At the r2SCAN+U shifted to the HSE06 gap level, MnSO4Cl (C2/c) shows a calculated E_onset − Eg of 0.08 eV, a direct absorption onset at α = 10 μm⁻¹ of 3.11 eV, an absorption coefficient at 589 nm from direct transitions of 0.00 per μm and a maximum theoretical PV efficiency for a 0.5-micrometer-thick absorber (direct absorption only) of 8.9 %. At the r2SCAN+rVV10 shifted to the HSE06 gap level, Rb4OSe (Fddd) shows a calculated E_onset − Eg of 0.43 eV, a direct absorption onset at α = 10 μm⁻¹ of 3.69 eV, an absorption coefficient at 589 nm from direct transitions of 0.00 per μm and a maximum theoretical PV efficiency for a 0.5-micrometer-thick absorber (direct absorption only) of 7.8 %. According to r2SCAN+U shifted to the HSE06 gap, Sr3Fe2IrO9 (C2/m) has a calculated E_onset − Eg of 0.01 eV, a direct absorption onset at α = 10 μm⁻¹ of 1.87 eV, an absorption coefficient at 589 nm from direct transitions of 28 per μm and a maximum theoretical PV efficiency for a 0.5-micrometer-thick absorber (direct absorption only) of 30.7 %. According to r2SCAN shifted to the HSE06 gap, Na4CoIr3S8 (R-3m) has a calculated E_onset − Eg of 0.04 eV, a direct absorption onset at α = 10 μm⁻¹ of 2.41 eV, an absorption coefficient at 589 nm from direct transitions of 6.4 per μm and a maximum theoretical PV efficiency for a 0.5-micrometer-thick absorber (direct absorption only) of 26.9 %. According to r2SCAN+rVV10 shifted to the HSE06 gap, the lanthanum silver selenide LaAgSe2 (P-42_1m) has a calculated E_onset − Eg of 0.48 eV, a direct absorption onset at α = 10 μm⁻¹ of 3.16 eV, an absorption coefficient at 589 nm from direct transitions of 0.00 per μm and a maximum theoretical PV efficiency for a 0.5-micrometer-thick absorber (direct absorption only) of 11.1 %. According to r2SCAN+U shifted to the HSE06 gap, the iron indium titanium oxide FeIn2TiO6 (P1) has a calculated E_onset − Eg of 0.46 eV, a direct absorption onset at α = 10 μm⁻¹ of 3.66 eV, an absorption coefficient at 589 nm from direct transitions of 0.099 per μm and a maximum theoretical PV efficiency for a 0.5-micrometer-thick absorber (direct absorption only) of 11.2 %. At the r2SCAN+rVV10 shifted to the HSE06 gap level, CdAsCl (P2_1/m) shows a calculated E_onset − Eg of 0.42 eV, a direct absorption onset at α = 10 μm⁻¹ of 3.07 eV, an absorption coefficient at 589 nm from direct transitions of 4.5 per μm and a maximum theoretical PV efficiency for a 0.5-micrometer-thick absorber (direct absorption only) of 16.5 %. According to r2SCAN+rVV10 shifted to the HSE06 gap, AgYTeSe (P2_1) has a calculated E_onset − Eg of 0.59 eV, a direct absorption onset at α = 10 μm⁻¹ of 2.63 eV, an absorption coefficient at 589 nm from direct transitions of 1.9 per μm and a maximum theoretical PV efficiency for a 0.5-micrometer-thick absorber (direct absorption only) of 17.2 %. At the r2SCAN+rVV10 shifted to the HSE06 gap level, Ca2YGaTe5 (Cmc21) shows a calculated E_onset − Eg of 0.05 eV, a direct absorption onset at α = 10 μm⁻¹ of 2.59 eV, an absorption coefficient at 589 nm from direct transitions of 4.3 per μm and a maximum theoretical PV efficiency for a 0.5-micrometer-thick absorber (direct absorption only) of 30.4 %. At the r2SCAN+rVV10 shifted to the HSE06 gap level, ScTeCl (Pmmn) shows a calculated E_onset − Eg of 0.58 eV, a direct absorption onset at α = 10 μm⁻¹ of 2.55 eV, an absorption coefficient at 589 nm from direct transitions of 6.9 per μm and a maximum theoretical PV efficiency for a 0.5-micrometer-thick absorber (direct absorption only) of 17.7 %. According to r2SCAN shifted to the HSE06 gap, the barium silver gold fluoride BaAgAuF6 (C2) has a calculated E_onset − Eg of 0.16 eV, a direct absorption onset at α = 10 μm⁻¹ of 2.05 eV and a maximum theoretical PV efficiency for a 0.5-micrometer-thick absorber (direct absorption only) of 17.9 %. At the r2SCAN+rVV10 shifted to the HSE06 gap level, Ag2SiTe3 (Cmc21) shows a calculated E_onset − Eg of 0.10 eV, a direct absorption onset at α = 10 μm⁻¹ of 1.83 eV, an absorption coefficient at 589 nm from direct transitions of 20 per μm and a maximum theoretical PV efficiency for a 0.5-micrometer-thick absorber (direct absorption only) of 30.4 %. According to r2SCAN shifted to the HSE06 gap, ZnScInS3 (Cmcm) has a calculated E_onset − Eg of 0.58 eV, a direct absorption onset at α = 10 μm⁻¹ of 3.25 eV, an absorption coefficient at 589 nm from direct transitions of 0.00 per μm and a maximum theoretical PV efficiency for a 0.5-micrometer-thick absorber (direct absorption only) of 8.5 %. At the r2SCAN shifted to the HSE06 gap level, KTlSc2S4 (P-6m2) shows a calculated E_onset − Eg of 1.22 eV, a direct absorption onset at α = 10 μm⁻¹ of 3.67 eV, an absorption coefficient at 589 nm from direct transitions of 0.00 per μm and a maximum theoretical PV efficiency for a 0.5-micrometer-thick absorber (direct absorption only) of 1.2 %. At the r2SCAN shifted to the HSE06 gap level, ScSrAsO (Pmc2_1) shows a calculated E_onset − Eg of 0.18 eV, a direct absorption onset at α = 10 μm⁻¹ of 2.76 eV, an absorption coefficient at 589 nm from direct transitions of 0.00 per μm and a maximum theoretical PV efficiency for a 0.5-micrometer-thick absorber (direct absorption only) of 13.8 %. At the r2SCAN shifted to the HSE06 gap level, Ra2BiCmO6 (C2/m) shows a calculated E_onset − Eg of 0.49 eV, a direct absorption onset at α = 10 μm⁻¹ of 2.85 eV, an absorption coefficient at 589 nm from direct transitions of 0.00 per μm and a maximum theoretical PV efficiency for a 0.5-micrometer-thick absorber (direct absorption only) of 10.0 %.